molybdenum(VI) oxide [Pc, monoclinic] | r2SCAN+rVV10 shifted to the HSE06 gap | theoretical onset above band gap 0.92 eV | onset of direct absorption at 10 per μm 3.89 eV | direct absorption at 589 nm 0.00 per μm | efficiency of an ideal solar cell 0.5 μm thick by direct absorption 3.9 %
AlPu3S6 [Cmc21] | r2SCAN shifted to the HSE06 gap | theoretical onset above band gap 0.06 eV | onset of direct absorption at 10 per μm 2.65 eV | direct absorption at 589 nm 0.00 per μm | efficiency of an ideal solar cell 0.5 μm thick by direct absorption 12.1 %
Sr₂CaSbN [P4/mmm, tetragonal] | r2SCAN+rVV10 shifted to the HSE06 gap | theoretical onset above band gap 0.11 eV | onset of direct absorption at 10 per μm 2.27 eV | direct absorption at 589 nm 6.1 per μm | efficiency of an ideal solar cell 0.5 μm thick by direct absorption 23.6 %
C₁₆H₁₀HgN₄O₂ [P1̄, triclinic] | r2SCAN+rVV10 shifted to the HSE06 gap | theoretical onset above band gap 0.01 eV | onset of direct absorption at 10 per μm 3.04 eV | direct absorption at 589 nm 0.00 per μm | efficiency of an ideal solar cell 0.5 μm thick by direct absorption 8.7 %
FrCmSe₂ [R3̄m, rhombohedral] | r2SCAN+rVV10 shifted to the HSE06 gap | theoretical onset above band gap 0.17 eV | onset of direct absorption at 10 per μm 3.18 eV | direct absorption at 589 nm 0.00 per μm | efficiency of an ideal solar cell 0.5 μm thick by direct absorption 7.7 %
CsKPbCl₄ [I4mm, tetragonal] | r2SCAN shifted to the HSE06 gap + spin-orbit coupling | theoretical onset above band gap 0.01 eV | onset of direct absorption at 10 per μm 3.89 eV | direct absorption at 589 nm 0.00 per μm | efficiency of an ideal solar cell 0.5 μm thick by direct absorption 11.4 %
BeNiPdO₄ [Imma, orthorhombic] | r2SCAN+U shifted to the HSE06 gap | theoretical onset above band gap 0.77 eV | onset of direct absorption at 10 per μm 2.93 eV | direct absorption at 589 nm 0.17 per μm | efficiency of an ideal solar cell 0.5 μm thick by direct absorption 11.3 %
C15H7N3S2 [P21/m] | r2SCAN+rVV10 shifted to the HSE06 gap | theoretical onset above band gap 0.01 eV | onset of direct absorption at 10 per μm 2.46 eV | direct absorption at 589 nm 0.00 per μm | efficiency of an ideal solar cell 0.5 μm thick by direct absorption 11.9 %
Sr₂Cu₂ZrS₅ [C2/m, monoclinic] | r2SCAN shifted to the HSE06 gap | theoretical onset above band gap 0.26 eV | onset of direct absorption at 10 per μm 2.58 eV | direct absorption at 589 nm 3.2 per μm | efficiency of an ideal solar cell 0.5 μm thick by direct absorption 22.5 %
ordered HfSe₀.₅S₁.₅ [P3̄m1, trigonal] | r2SCAN+rVV10 shifted to the HSE06 gap | theoretical onset above band gap 0.26 eV | onset of direct absorption at 10 per μm 2.59 eV | direct absorption at 589 nm 1.4 per μm | efficiency of an ideal solar cell 0.5 μm thick by direct absorption 20.1 %
BeThN₂ [Cmcm, orthorhombic] | r2SCAN shifted to the HSE06 gap | theoretical onset above band gap 1.90 eV | onset of direct absorption at 10 per μm 3.65 eV | direct absorption at 589 nm 0.15 per μm | efficiency of an ideal solar cell 0.5 μm thick by direct absorption 2.2 %
Ca2HfWO6 [P21/c] | r2SCAN+U shifted to the HSE06 gap | theoretical onset above band gap 0.23 eV | onset of direct absorption at 10 per μm 3.22 eV | direct absorption at 589 nm 0.98 per μm | efficiency of an ideal solar cell 0.5 μm thick by direct absorption 18.7 %